When the reaction Al(CH3)3I* → Al(CH3)2I* + CH3* on Al/Cu-terminated θ-CuAl2(101) is calculated with harmonic transition-state theory on r2SCAN+rVV10//rev-vdW-DF2 (remark: the same calculation in rev-vdW-DF2 missed its lab check on barriers; an adsorbate has partly split), the common logarithm of the rate constant of the back reaction in s⁻¹ per site, at 300 °C and unit coverages is -1.8.
We ran harmonic transition-state theory on RPBE//rev-vdW-DF2 on the reaction CH2CCH2* → CH2CCH* + H* on Co(0001) (remark: the saddle is mainly another motion than the bond's breaking) and found that its common logarithm of the rate constant of the back reaction in s⁻¹ per site, at 300 °C and unit coverages is 4.5 and its log10 of the reactive sticking coefficient at 300 °C is -1.2.
We ran harmonic transition-state theory on optB88-vdW//rev-vdW-DF2 on the reaction HCOOH* → CHOH* + O* on Mo(110) precovered with 2.7 CH2CHCH2 per nm² (1.12 nm² cell) (remark: the same calculation in rev-vdW-DF2 missed its lab check on clean surfaces' barriers; an adsorbed state may be short-lived) and found that its common logarithm of the rate constant of the back reaction in s⁻¹ per site, at 300 °C and unit coverages is -1.5.
When the reaction Rh(CH2CHCH2)(CO)2* + H* → Rh(CO)2* + CH3CHCH2* on the Rh(111) surface is calculated with harmonic transition-state theory on rev-vdW-DF2 (remark: this method missed its lab check on barriers; a ligand is bound by another atom than usual; DFT didn't follow the whole path), the common logarithm of the rate constant of the back reaction in s⁻¹ per site, at 300 °C and unit coverages is 5.6.
We ran harmonic transition-state theory on RPBE//rev-vdW-DF2 on Si2H6* dissociation to SiH3SiH2* + H* on Cl/Ru(0001) with 5.9 Cl atoms/nm² (simulation cell of 1.02 nm² in the surface plane) (remark: an adsorbate has partly split) and found that its common logarithm of the rate constant of the back reaction in s⁻¹ per site, at 300 °C and unit coverages is 8.0.
When the reaction Ni(CH2CHCH2)(Cp)* → Ni(cyclo[CCHCHCHCH])(CH2CHCH2)* + H* on Ni/Si-terminated NiSi(010) (axes b < a < c) is calculated with harmonic transition-state theory on rev-vdW-DF2 (remark: this method missed its lab check on barriers; an adsorbate's ring lies on the surface, and has nearly left its metal; the barrier may be far too high, as the path may not begin at the reactant's lowest pose), the common logarithm of the rate constant of the back reaction in s⁻¹ per site, at 300 °C and unit coverages is -2.9.
We ran harmonic transition-state theory on RPBE//rev-vdW-DF2 on the reaction H2* → 2 H* on Al/Co-terminated CoAl(110) precovered with 14.3 Al per nm² (simulation cell of 0.91 nm² in the surface plane) and found that its common logarithm of the rate constant of the back reaction in s⁻¹ per site, at 300 °C and unit coverages is -1.7 and its log10 of the reactive sticking coefficient at 300 °C is -7.7.
When the reaction TaF* → Ta* + F* on Si-terminated TaSi2(10-12) precovered with 3.9 Cl per nm² (1.53 nm² cell) is calculated with harmonic transition-state theory on r2SCAN+rVV10//rev-vdW-DF2 (remark: the same calculation in rev-vdW-DF2 missed its lab check on clean surfaces' barriers; an adsorbed state may be short-lived), the common logarithm of the rate constant of the back reaction in s⁻¹ per site, at 300 °C and unit coverages is 12.0.